Simulation summary

| Compound | Symmetry | Case | Method | Remark | Surface energy σ [J m-2] |
|---|---|---|---|---|---|
| monoclinic LaCN₂F (110) | P2₁/m, #11 | slab thickness = 12.6 Å | PET-OMAD-S (machine-learned potential) | - | 0.29 |
| TaW3Mo4 | Immm | (010) surface, 11.2 Å film | HISS | doubtful: it includes the strain energy of another functional's geometry | 3.69 |
| rhombohedral Nb₇Ir₆ (10-11) | R-3m, #166 | slab thickness = 13.4 Å | PBEsol | - | 2.94 |
| monoclinic Sr₂Bi₂O₂Te₃ (010) | C2/m, #12 | slab thickness = 6.4 Å | r2SCAN+D4 | - | 0.76 |
| Pt2AgZn2 | P4/mbm | (100) surface, 7.3 Å film | SCAN+rVV10 | doubtful: it includes the strain energy of another functional's geometry | 1.93 |
| TiIrAu | C2/m | (100) surface, 4.4 Å film | r2SCAN+SOC | doubtful: it includes the strain energy of another functional's geometry | 1.79 |
| rhombohedral AuIn₂Sn₂Sb (11-20) | R-3m, #166 | slab thickness = 8.1 Å | PBEsol | - | 0.47 |
| Ir4Ni | I4/m | (100) surface, 11.9 Å film | PBEsol | - | 3.55 |
| hexagonal Ba₂Au₆Ge₃ (10-10) | P-62m, #189 | slab thickness = 6.8 Å | HSE06 | doubtful: it includes the strain energy of another functional's geometry | 0.66 |
| Mg2Pd4Sn3 | C2/m | (110) surface, 7.8 Å film | r2SCAN+SOC | doubtful: it includes the strain energy of another functional's geometry | 0.96 |
| tetragonal HfIn₂ (001) | I4₁/amd, #141 | slab thickness = 6.7 Å | WC | doubtful: it includes the strain energy of another functional's geometry | 1.40 |
| hexagonal ordered SrZnGe₀.₅Sn₀.₅ (11-20) | P-6m2, #187 | slab thickness = 6.7 Å | MACE-MPA-0 (machine-learned potential) | - | 0.77 |
| tetragonal CaZn₃Al (100) | I4mm, #107 | slab thickness = 6.2 Å | r²SCAN | - | 1.03 |
| tetragonal RhPt (110) | P4/nmm, #129 | slab thickness = 7.7 Å | r2SCAN+SOC | doubtful: it includes the strain energy of another functional's geometry | 2.36 |
| rhombohedral BaZrP₂ (11-20) | R-3m, #166 | slab thickness = 9.8 Å | r²SCAN | - | 0.90 |
| tetragonal Au₄Al₃ (110) | I4/mmm, #139 | slab thickness = 12.2 Å | optB86b-vdW | doubtful: it includes the strain energy of another functional's geometry | 0.88 |
| trigonal Pt₂PdSn₆ (10-10) | P-3m1, #164 | slab thickness = 7.9 Å | PET-OMat-S (machine-learned potential) | - | 0.60 |
| monoclinic scandium sesquiselenide (010) | P2₁/m, #11 | slab thickness = 13.3 Å | PET-OMAD-S (machine-learned potential) | - | 0.75 |
| hexagonal YCuIn (10-10) | P-62m, #189 | slab thickness = 12.9 Å | HSE06 | doubtful: it includes the strain energy of another functional's geometry | 1.42 |
| Sc3Zn2Ga | P4/mmm | (110) surface, 9.3 Å film | SevenNet-l3i5 (machine-learned potential) | - | 0.86 |
| tetragonal ordered Mg₀.₅Zn₀.₅O (001) | I4₁/amd, #141 | slab thickness = 6.4 Å | r²SCAN | - | 0.94 |
| orthorhombic PdZn₅ (110) | Amm2, #38 | slab thickness = 3.5 Å | PET-OMat-S (machine-learned potential) | - | 0.80 |
| tetragonal NbPd₈ (100) | I4/mmm, #139 | slab thickness = 12.4 Å | r²SCAN | - | 1.94 |
| tetragonal Hf₃Pd₅ (110) | P4/mmm, #123 | slab thickness = 4.8 Å | HSE06 | doubtful: it includes the strain energy of another functional's geometry | 1.61 |
| hexagonal LiAuC₂ (11-20) | P-6m2, #187 | slab thickness = 16.9 Å | HISS+SOC | doubtful: it includes the strain energy of another functional's geometry | 0.26 |
| orthorhombic Ca₈Mg₂In (010) | Imm2, #44 | slab thickness = 8.8 Å | PET-MAD-S 1.6 (machine-learned potential) | - | 0.55 |
| trigonal Cs₂BiF₆ (10-10) | P-3m1, #164 | slab thickness = 22.4 Å | HSE06 | doubtful: it includes the strain energy of another functional's geometry | 0.13 |
| Sc2CrH6 | Fm-3m | (111) surface, 7.5 Å film | r2SCAN+rVV10 | doubtful: it includes the strain energy of another functional's geometry | 1.24 |
| tetragonal RbCaSb (100) | P4/nmm, #129 | slab thickness = 16.0 Å | LAK | doubtful: it includes the strain energy of another functional's geometry | 0.46 |
| orthorhombic NbWMo₄ (010) | Cmm2, #35 | slab thickness = 11.2 Å | PBEsol | - | 3.09 |
| Ru2Rh | P-3m1 | (0001) surface, 12.8 Å film | HSE06 | doubtful: it includes the strain energy of another functional's geometry | 2.09 |
| tetragonal Ba₄PBiO (100) | I4mm, #107 | slab thickness = 12.8 Å | LDA | doubtful: it includes the strain energy of another functional's geometry | 0.73 |